crystal  space group  case  theory  a-axis length [Å]  c lattice constant [Å]  density [g/cm³]  mean nearest-neighbour distance [Å]  shortest bond length from Rb to its first coordination sphere [Å]  strain component in the direction normal to (001) [%]  lab value
RbOH  Cmcm  +2% biaxial strain in the (001) plane  PBE  4.304  4.183  2.976  1.573  2.770  -0.840  unstrained RbOH (B33, Cmcm): density 3.203 g/cm³